Simulation summary

SiC, O migration by the interstitial mechanism, 3C, charge 0
functional: RPA+ on HSE06's orbitals
remark: r2SCAN's barrier changed by +0.33 eV from the smaller supercell to the larger, so it may not be converged in the cell's size; r2SCAN's value in the smaller cell, where this and the later corrections are taken, differs from the larger cell's by 0.26 eV; this method missed its lab check
migration energy for three-dimensional diffusion: 2.92 eV

GaSb, interstitial Ag (Agᵢ) diffusion, singly positive
functional: RPA+ on r²SCAN's orbitals
migration energy for three-dimensional diffusion: 0.25 eV

zircon-type ZrSiO₄, interstitial W (Wᵢ) diffusion, doubly positive, unpaired electrons: 2
functional: r²SCAN
remark: If the spin changes on the way, to 0 unpaired electrons, the barrier in r2SCAN could be as low as 0.99 eV; If the spin changes on the way, to 0 unpaired electrons, the barrier in HSE06 could be as low as 1.05 eV
migration barrier along [0 0 1]: 1.16 eV
upper bound on the 3D migration barrier: 3.51 eV

monoclinic ZrO₂, interstitial Fe (Feᵢ) diffusion, net charge 0, unpaired electrons: 2
functional: HSE06
migration energy barrier Em parallel to the (1 0 0) plane: 2.26 eV

Sc2O3, H migration by the interstitial mechanism, bixbyite, charge +1
functional: r²SCAN
remark: this method missed its lab check
migration energy for three-dimensional diffusion: 0.93 eV

ZnSe, interstitial Sb (Sbᵢ) diffusion, triply positive
functional: HSE06
migration barrier in all three dimensions: 0.32 eV

GeO2 in P3121, Cl migration by the vacancy mechanism, α-quartz, on O's site, paired with a vacancy of O, charge +1
functional: HSE06
migration barrier along [0 0 1]: 3.80 eV
highest solute-jump saddle-point energy Esp: 3.80 eV

C in Fd-3m, Sn migration by the vacancy mechanism, diamond-cubic, on C's site, paired with a vacancy of C, charge -2
functional: HSE06
remark: r2SCAN's barrier changed by -0.90 eV from the smaller supercell to the larger, so it may not be converged in the cell's size
migration barrier in all three dimensions: 10.14 eV
highest solute-jump saddle-point energy Esp: 10.14 eV

HfZrO4, Mg migration by the interstitial mechanism, ordered ferroelectric, charge +2
functional: CCSD(T) embedded in RPA+
remark: this method missed its lab check
migration barrier along [1 0 0]: 2.39 eV

MgO, vacancy-mediated Cl diffusion on the O sublattice, singly positive
functional: HSE06
remark: At the highest saddle the closed shell isn't the lowest electronic state
migration barrier in all three dimensions: 4.83 eV
highest solute-jump saddle-point energy Esp: 4.74 eV

zircon-type HfSiO₄, interstitial Sn (Snᵢ) diffusion, net charge 0
functional: HSE06
remark: The lowest form's or the saddle's largest moves, in the smaller cell and then in HSE06, add up to over 0.8 Å, so HSE06's value is less sure
migration barrier along [0 0 1]: 0.33 eV

bulk 2H-WSe₂, interstitial Mn (Mnᵢ) diffusion, doubly positive, unpaired electrons: 5
functional: r²SCAN
migration energy barrier Em parallel to the (0 0 1) plane: 0.80 eV
upper bound on the 3D migration barrier: 3.59 eV

BN in P63/mmc, As migration by the interstitial mechanism, hexagonal, charge -1
functional: r²SCAN
migration energy barrier Em parallel to the (0 0 1) plane: 0.23 eV

GaP, interstitial Cu (Cuᵢ) diffusion, singly positive
functional: HSE06
migration barrier in all three dimensions: 0.44 eV

anatase TiO₂, vacancy-mediated O self-diffusion, doubly positive
functional: RPA+ on r²SCAN's orbitals
remark: not checked against measurements
migration energy for a single jump over the second-shortest distance (2.79 Å): 1.28 eV

rutile SnO₂, interstitial vanadium diffusion, net charge +4, unpaired electrons: 1
functional: r²SCAN
remark: this method missed its lab check
migration barrier along [0 0 1]: 0.66 eV

Sr₂Sb₂O₇ in Imma, orthorhombic, vacancy-mediated O self-diffusion, ion charge: -2, path: the easiest
functional: r²SCAN on a learned potential's paths
migration energy: 0.66 eV

Pb₂Ti₃O₈ in C2/m, monoclinic, vacancy-mediated O self-diffusion, ion charge: -2, path: the easiest
functional: HSE06 on a learned potential's paths
migration energy: 0.70 eV

wurtzite BeO, interstitial Cu (Cuᵢ) diffusion, singly positive
functional: r²SCAN
remark: this method missed its lab check
energy barrier for diffusion within the (0 0 1) plane: 0.41 eV

hexagonal Li₂O₂, vacancy-mediated Li self-diffusion, ion charge: 1, path: the easiest
functional: r²SCAN on a learned potential's paths
migration energy: 0.39 eV

InP, interstitial S (Sᵢ) diffusion, net charge 0
functional: HSE06
migration barrier in all three dimensions: 0.97 eV

InGaAs2, N migration by the interstitial mechanism, ordered zinc-blende, charge 0, unpaired electrons: 1
functional: CCSD(T) embedded in RPA+
remark: In r2SCAN, at the highest saddle, a mostly filled level lies 0.45 eV above the host's conduction edge, so with that method's gap the defect may not hold this charge there; The program warned of gap_may_close and lost_moment; The region's orbitals weren't clearly set apart from the rest in both structures, so the two regions may not be alike; The program warned of embedding_orbital_count_uncertain, gap_may_close and lost_moment
energy barrier for diffusion within the (0 0 1) plane: 0.69 eV

LiH, Li migration by the vacancy mechanism, rock-salt, charge -1
functional: CCSD(T) embedded in RPA+
migration energy for a nearest-neighbour jump of 2.83 Å: 0.55 eV

hexagonal La₂O₃, interstitial Sn (Snᵢ) diffusion, net charge 0
functional: HSE06
migration energy barrier Em parallel to the (0 0 1) plane: 0.61 eV

polar orthorhombic HfO₂, interstitial Ar (Arᵢ) diffusion, net charge 0
functional: RPA+ on r²SCAN's orbitals
remark: this method missed its lab check
migration barrier along [1 0 0]: 1.63 eV

Ag₂SiO₃ in P2₁2₁2₁, orthorhombic, vacancy-mediated Ag self-diffusion, ion charge: 1, path: the easiest
functional: r²SCAN on a learned potential's paths
migration energy: 0.33 eV

Zn2TiO4 in P4322, Zn migration by the vacancy mechanism, charge: 2, path: the easiest
functional: HSE06 on a learned potential's paths
migration energy: 0.18 eV

bismuthinite (Bi₂S₃) in Pnma, orthorhombic, vacancy-mediated S self-diffusion, ion charge: -2, path: the easiest
functional: r²SCAN+rVV10 on a learned potential's paths
migration energy: 0.51 eV

WS2 in P63/mmc, H migration by the interstitial mechanism, bulk 2H, charge +1
functional: r²SCAN
migration energy barrier Em parallel to the (0 0 1) plane: 0.28 eV
upper bound on the 3D migration barrier: 1.02 eV

bixbyite Y₂O₃, vacancy-mediated O self-diffusion, doubly positive
functional: HSE06
remark: not checked against measurements
migration energy for a single jump over the second-shortest distance (2.93 Å): 1.12 eV

hcp Co, interstitial B (Bᵢ) diffusion
functional: r²SCAN
remark: In r2SCAN this host's supercell distorts by itself, as its close-packed layers shift by about 0.02 Å into pairs, which gains about 0.3 eV
migration energy barrier Em parallel to the (0 0 1) plane: 0.89 eV
upper bound on the 3D migration barrier: 1.36 eV

Sc₅GeS₄ in I4/m, tetragonal, vacancy-mediated S self-diffusion, path: the easiest
functional: r²SCAN on a learned potential's paths
migration energy: 2.98 eV